Computed values

At the TASK level, N_O point defect close to the interface of amorphous SiO2 on amorphous InGaZnO4 (interface 1, depth 3.0 Å into a-InGaZnO4, CN(Ga) = 1, CN(In) = 1, CN(Zn) = 2) (remark: one site in one model; a metastable level in HSE06; the glass itself may hold the carrier; includes a wider rearrangement of the stack; not converged with the cell's size; an unsure charge correction; the same calculation in HSE06 missed its lab check) shows a thermodynamic transition level ε(+5/+4) relative to the valence band maximum of amorphous InGaZnO4 of 2.46 eV.
At the DFT (r2SCAN) level, N_O point defect close to the interface of amorphous Al2O3 on amorphous InGaZnO4 (d_int = 6.5 Å (in a-InGaZnO4, from interface #1)) (remark: one site in one model; the glass itself may hold the carrier; includes a wider rearrangement of the stack; an unsure charge correction; its depth differs with its charge; the same calculation in HSE06 missed its lab check) shows a thermodynamic transition level ε(+5/+3) relative to the valence band maximum of amorphous InGaZnO4 of 1.16 eV and a thermodynamic transition level ε(+5/+2) relative to the valence band maximum of amorphous InGaZnO4 of 1.18 eV.
At the DFT (r2SCAN) level, oxygen vacancy (V_O) close to the interface between amorphous HfO2 and amorphous InGaZnO4 (d_int = 2.0 Å (in a-InGaZnO4, from interface #2)) (remark: one site in one model; one charge is only metastable; the glass itself may hold the carrier; a nearby site is lower; a lower state of another sort isn't counted; a lower structure may be missing; the same calculation in HSE06 missed its lab check) shows a thermodynamic transition level ε(+2/0) relative to the valence band maximum of amorphous InGaZnO4 of 2.10 eV.